HISS predicts that a V_O–N pair near the orthorhombic HfO2(100)/amorphous SiO2 heterointerface (0.7 Å beyond interface 1, inside orthorhombic HfO2) (remark: one site in one model; a metastable level in HSE06; the defect moves or rebonds away from this site; a nearby site is lower; a lower state of another sort isn't counted; includes a wider rearrangement of the stack; its depth differs with its charge; the same calculation in HSE06 missed its lab check) has a (+5/+4) charge transition level above the VBM of orthorhombic HfO2 of 2.55 eV.